aqueous acid attack by H$_{3}$O⁺ on cluster-modeled SiO$_{2}$ (Si(OSiH$_{3}$)F$_{2}$-OSiH$_{3}$) with hydrolytic Si-O bond rupture, 1 M etchant, 2 more waters treated explicitly, associative channel; PBE0-D3(BJ)/SMD//B3LYP-D4 (remark: this method missed its lab check; the change with temperature is unreliable; a lower path may exist; probably too high, as the hydronium must stay beside the bond); log10(k$_{Eyring}$/s⁻¹) per bond at 80 °C with 1 mol/L etchant: -1.6; log10(k$_{Eyring}$/s⁻¹) per bond at 160 °C with 1 mol/L etchant: -0.6
H$_{2}$O$_{2}$* dissociation to 2 OH* on Ir(111) pre-covered with 7.8 Cl atoms/nm², 1.03 nm² surface supercell; r2SCAN+rVV10//rev-vdW-DF2 (remark: the same calculation in rev-vdW-DF2 missed its lab check on clean surfaces' barriers; the layer rearranges into a higher form than its reference, and a lower one may exist; the saddle has no imaginary mode on a rigid slab; the search may have missed a lower arrangement of the layer; the saddle is mainly another motion than the bond's breaking); barrier height from the adsorbed reactant to the transition state: 0.21 eV; activation energy of the reverse reaction from the separately adsorbed products: 2.12 eV
baddeleyite (ZrO$_{2}$), $\mathrm{F_{O}}$–$\mathrm{Cl_{O}}$ complex, charge -1, spin 1/2, on the O site with 3 Zr at a mean 2.09 Å and the O site with 3 Zr at a mean 2.09 Å, about C1 symmetry, nucleus: F with 3 Zr at 2.16 to 2.35 Å, part of the defect, 4.63 Å from the atom with the most spin; r2SCAN on HSE06 geometries (remark: this charge is never the stable one); spin density integrated over the atom's Voronoi cell: 0.002 electrons
clean Al(111), band of the symmetric Si-C stretch of CH3 bonded to Si (one mode per cell) at the reacting site after the step SiMe3* → SiMe2* + Me* (earlier: SiMe3(NMe2) dissociates at its bond to NMe2), 1.1 nm² supercell; rev-vdW-DF2 (remark: the product may have lower forms); average length of the bonds undergoing the stretching vibration: 1.932 angstrom
Si-I, $\mathrm{Sb_{Si}}$–$\mathrm{Au_{Si}}$ complex, charge 0, spin 1, about C3v symmetry, nucleus: Si with 4 Si at 2.36 Å, 5.9 Å from the atom with the most spin, mean of 6 alike; r2SCAN on HSE06 geometries (remark: the ground state is unsure; the isotropic part lacks core polarization); isotropic hyperfine interaction with the ²⁹Si nucleus: -13.6 MHz; ²⁹Si dipolar hyperfine coupling T (A∥ = a$_{iso}$ + 2T): -2.28 MHz
clean Ru(0001), C atom (bonded to O and Cr; one of 3 alike) of intact adsorbed Cr(CO)6, adsorbed at a surface density of 0.99 × 10¹⁴ per cm²; r2SCAN ΔSCF on r2SCAN+rVV10 geometries (remark: its lab check passed, but had no case like this; at best metastable, as a reacted form is lower); C 1s core-level binding energy relative to E$_{F}$ (calibrated against one experimental peak): 286.09 eV
bare diamond(100), with symmetric dimers (2×1), surface C atom (bonded to 3 C, and to Cl of the adsorbate; 0.1 Å above the adsorbate-free surface's top heavy atom) beside reacted SiCl4 (split into Cl3Si (on C) and Cl (on C)), coverage 0.99 per nm²; HSE06 ΔSCF on r2SCAN+rVV10 geometries (remark: its lab check passed, but had no case like this; other products may be lower); C 1s binding energy (referenced to the vacuum level of the adsorbate-free surface, calibrated to one measured line): 292.09 eV; C 1s chemical shift referenced to the substrate's own C 1s line: 1.09 eV
TiN(111) terminated by a full NH layer at the next N lattice sites, reaction N-H* + TiF4 → N-TiF3* + HF (first ligand exchange), surface cell area 0.93 nm²; rev-vdW-DF2//r2SCAN+rVV10 (remark: r2SCAN+rVV10 missed its lab check on barriers; a higher saddle may lie on the way; the saddle covers only a later part of the step; the saddle covers only part of the step); E$_{b}$,rev referenced to the adsorbed products: 0.09 eV
intermediate in the aqueous cleavage of the Si-N bond of Si(NH2)2(OH)-NH2 (a cluster model of silicon nitride) by F⁻ with NH4⁺, 3 further explicit waters, etchant at 1 mol/L, its parts already together, associative path; at this point: adduct; ωB97M-V/SMD//B3LYP-D4; Wiberg bond order between the central Si and the leaving N: 0.39; intrinsic atomic orbital (IAO) charge on the Si center: 1.81 e; q$_{IAO}$(leaving N): -0.77 e; Wiberg bond order (WBO) of the new silicon–fluorine bond: 0.50
In-Ga-Zn oxide (amorphous, 1:3:6 metal atomic ratio), Zn atom (bonded to 3 O at 1.84 to 1.90 Å), non-defective cell, melt-quench realization 7; LAK on r2SCAN geometries (remark: such values missed their lab check; a learned potential made the glass); ⁶⁷Zn C_Q: 60.9 MHz
CoSi$_{2}$ (Fm-3m), vacancy-assisted In migration, substituting for Si, as a complex with a vacant Si site; r2SCAN (remark: not checked against measurements; may not be converged with the cell's size; the host rearranges differently round the pair and the lone vacancy); solute–vacancy binding energy (positive = attractive): 0.62 eV
clean β-Si$_{3}$N$_{4}$(0001) surface, Ge atom (in GeH3; bonded to 3 H, and to N of the surface) of reacted GeH4 (split into GeH3 (on N and Si) and H (on Si)), adsorbed at a surface density of 0.67 × 10¹⁴ per cm²; r2SCAN+rVV10 (remark: the surface is metastable, as it has a lower form; other products may be lower); shortest Ge–H bond: 1.51 angstrom; largest bond length d(Ge–H): 1.66 angstrom; distance from adsorbate Ge to the bonded surface N atom: 1.81 angstrom; height h above the top non-H atom of the adsorbate-free slab: 1.3 angstrom
the gas-phase abstraction Ga(CH3)3 + Br → Ga(CH2)(CH3)2 + HBr; transition-state theory with Eckart tunneling on ωB97M-V//ωB97X-D3(BJ) (remark: the pair may be trapped as a complex); log10 of the fraction of collisions leading to reaction at 100 °C (high-pressure limit): -7.9; log10 of the fraction of collisions leading to reaction at 200 °C (high-pressure limit): -6.5; log10 of the fraction of collisions leading to reaction at 300 °C (high-pressure limit): -5.6; log10 of the fraction of collisions leading to reaction at 400 °C (high-pressure limit): -4.9
CuBe (Pm-3m), pure shear stress on the (112) plane in the [-1-11] direction; PBEsol; Cauchy shear stress at 1.4% shear strain: 0.62 GPa; Cauchy shear stress at 3.5% shear strain: 1.41 GPa; Cauchy shear stress at 7% shear strain: 2.44 GPa; Cauchy shear stress at 10.5% shear strain: 3.07 GPa; Cauchy shear stress at 14% shear strain: 3.37 GPa; Cauchy shear stress at 17.5% shear strain: 3.84 GPa
amorphous SiBCN with 8% H (modelled as Si28B24N54C8H10), reaction Si-N + CH3OH → Si-OCH3 + H-N of one molecule with one Si-N bond, at one 1.77 Å bond picked for a low transition state, with the attacked Si bonded to 3 N and 1 C, and the leaving N to 1 H, 1 B and 1 Si at angles of 108° and 146° to the bond; r2SCAN+rVV10 (remark: this method missed its lab check on reaction energies; the glass is a bond-switching model; other bonds change too; this glass's gap and easiest reactions may be those of defects); net reaction energy E$_{rxn}$ (reference: molecule in vacuum and empty glass matrix, negative values favorable): -1.69 eV
ZrSi$_{2}$ (Cmcm), bound F–vacancy pair, with the vacancy on the Si site,, energetically preferred Si site, F adjacent to 2 Zr and 3 Si, includes forming the vacancy, fluorine uptake from HF giving off H$_{2}$, removed atom going to pure silicon; RPBE on rescaled r2SCAN geometries (remark: not checked against measurements); solution energy E$_{sol}$ excluding zero-point energy: 1.36 eV; solution energy including r2SCAN zero-point energy: 1.30 eV